formula	symmetry	case	method	remark	result
Sc at the (210)[001] Σ5 STGB of bcc Mo	-	GB solute coverage = 1.13 atoms nm⁻²	DFT-PBEsol	the same calculation in r2SCAN missed its lab check	impurity segregation energy at its preferred segregation site, relative to its preferred site in bulk molybdenum (negative if bound) -0.46 eV
protolysis reaction RhCl3(g) + CH3CH(CH3)OH(g) → Rh(CH3CH(CH3)O)Cl2(g) + HCl(g)	-	-	collision-limit rate theory on CCSD(T)//ωB97X-D3(BJ)	the same calculation in ωB97M-V missed its lab check on rates; no saddle was found, and the real rate may be far lower; a ground state's spin is unsure	decadic logarithm of an upper limit on the reaction rate constant in cm³ per molecule per second at 100 °C in the high-pressure limit -10.3; decadic logarithm of an upper limit on the reaction rate constant in cm³ per molecule per second at 200 °C in the high-pressure limit -10.5; decadic logarithm of an upper limit on the reaction rate constant in cm³ per molecule per second at 300 °C in the high-pressure limit -10.6; decadic logarithm of an upper limit on the reaction rate constant in cm³ per molecule per second at 400 °C in the high-pressure limit -10.7
amorphous In-Zn mixed oxide with a molar In-to-Zn ratio of 1:5	-	In atom (bonded to 5 O; 2.83 Å from the defect) at an O vacancy holding two H (charge 0; as two H on metals; the missing O was bonded to 2 In and 2 Zn; nearest metals Zn at 2.1 Å, Zn at 2.1 Å, In at 2.2 Å, In at 2.8 Å and Zn at 3.2 Å)	DFT-r2SCAN	such values missed their lab check, which had only other elements; a learned potential made the glass	¹¹⁵In quadrupolar coupling constant C_Q 252 MHz; asymmetry parameter η of the electric field gradient tensor 0.34
luzonite-type Ga0.75Al0.25As	-	carbon incorporated on the gallium sublattice (CGa), chemically ordered alloy	DFT-r2SCAN	-	Bader charge of the C atom in charge state +1 -0.83 e; Bader charge of the C atom in charge state 0 -0.71 e; Bader charge of the C atom in charge state -1 -0.97 e
SiO2(101) (α-cristobalite, 4.9 single silanols/nm²)	-	reaction In-O-H* + AlMe3 → In-O-AlMe2* + CH4 (next cycle's ligand exchange; following O-H* + InMe3 → O-InMe2* + CH4 and then O-InMe2* + H2O → O-InMe(OH)* + CH4 and then O-InMe(OH)* + H2O → O-In(OH)2* + CH4; the grafted In is bonded to one O and one OH of the surface), 1.63 nm² surface cell	HSE06-D3(BJ)//r2SCAN+rVV10	the starting surface has a lower form	theoretical E_LUMO − E_HOMO of the thin slab before the step (surface states counted) 6.17 eV; ε_HOMO of the starting slab relative to the vacuum level -8.52 eV; vacuum-aligned lowest empty level of the slab before the surface reaction -2.35 eV; theoretical gap between the highest occupied and lowest unoccupied levels of the reacted thin slab (surface states included, any gaseous product removed) 4.28 eV; ε_HOMO of the product slab relative to the vacuum level after removal of any volatile product -6.70 eV; E_LUMO of the reacted slab vs. vacuum (any gas-phase product removed) -2.41 eV
amorphous In3GaZn2O8 capped with amorphous Al2O3	-	Zn atom (bonded to 3 O at 1.84 to 2.02 Å; 3.5 Å from the defect's centre; 0.3 Å into the amorphous In3GaZn2O8 from the interface) at an In vacancy with added 2 H (charge -1; 2.0 Å into the amorphous In3GaZn2O8 from the interface) in a stack	PBEsol ΔSCF on HSE06 geometries	atoms' shifts narrowly missed their lab check; one small model of the interface	Zn 2p binding energy shift relative to the average inside the defect-free amorphous In3GaZn2O8 0.19 eV; Zn 2p binding energy shift due to initial-state effects, relative to the line averaged over the interior of the amorphous In3GaZn2O8 before the defect is introduced -0.07 eV; ΔBE(Zn 2p), final-state component, w.r.t. avg. BE inside defect-free a-In3GaZn2O8 0.26 eV
SiCl4* on Si-terminated ZrSi2(021) (c < a < b)	-	-	detailed balance with unit sticking on r2SCAN+rVV10//rev-vdW-DF2	the same calculation in rev-vdW-DF2 missed its lab check on binding energies	log10(k_des/s⁻¹) at 200 °C 12.3; log10(k_des/s⁻¹) at 300 °C 12.8; log10(k_des/s⁻¹) at 400 °C 13.1
amorphous multicomponent oxide with In, Ga and Zn cations in a mole ratio of 3:1:2	-	O atom (bonded to 1 In, 1 Ga and 2 Zn; 3.21 Å from the defect) at an O vacancy holding one H (charge -1; as H on metal; the missing O was bonded to 1 In, 1 Ga and 2 Zn; nearest metals Ga at 2.0 Å, Zn at 2.1 Å, Zn at 2.1 Å, In at 2.5 Å and Ga at 3.3 Å)	HSE06 on r2SCAN geometries	such values missed their lab check; a learned potential made the glass; it may ionize in a larger cell; metals trap two of the electrons, and in HSE06 such forms are almost never as stable as charge +1	electric quadrupole coupling constant C_Q of the O-17 nucleus -2.53 MHz
Si-I	-	gold at a substitutional site neighboring an interstitial vanadium atom, total magnetic moment 1 μB for q = +1 and 2 μB for q = 0	DFT-r2SCAN	may be a broken-symmetry spin state	ΔQ (+1/0) 0.86 amu^½ Å; largest atom displacement on changing charge state, +1/0 0.04 Å
MoSi2	No. 139	O trapped at a vacancy of Si, O with 2 Si and 1 Mo neighbors	r2SCAN+rVV10 on rescaled r2SCAN geometries	not checked against measurements	interstitial O–vacancy binding energy without zero-point correction (positive = attractive) 2.12 eV; trapping energy of interstitial oxygen at the vacancy (positive if trapping is favourable, including r2SCAN zero-point energy) 2.15 eV
a-SiOC (9 at.% C, H-free, Si42C10O64 supercell)	-	reaction Si-O + H2S → Si-SH + H-O of one molecule with one Si-O bond, minimum from a search over such bonds	rev-vdW-DF2 on r2SCAN+rVV10 geometries	barely checked against measurements; the glass is a bond-switching model; probably about 0.2 eV too low, to judge by coupled cluster on molecules	saddle-point energy (isolated molecule + pristine glass taken as zero) 0.44 eV
wurtzite AlN	No. 186	zirconium–hydrogen defect pair (Zr_Al–H_i), charge -1, spin 1/2, about Cs symmetry, nucleus: Al with 4 N at 1.81 to 1.90 Å, 3.23 Å from the atom with the most spin, mean of 2 alike	DD-PBE0 on HSE06 geometries	the isotropic part lacks core polarization	isotropic component of the aluminum-27 hyperfine interaction 52.8 MHz; ²⁷Al dipolar hyperfine coupling b (A∥ = a_iso + 2b) 2.56 MHz